Calculated properties

r²SCAN+rVV10 run on unsupported 6-cation-layer Hf0.5Zr0.5O2 (-111) slab cleaved from the monoclinic P21/c phase, Hf and Zr in alternate planes, with 2 H2O taken up on each face, doped with 1 Ti for Hf per 44 Å² cell, dopants in the middle layers (remark: not checked against measurements) finished: mean effective coordination number of Ti = 5.5, mean bond length of Ti = 1.999 Å, mean Bader charge of Ti = 2.33 e, mean change in the bond vectors far from the dopants = 0.01 Å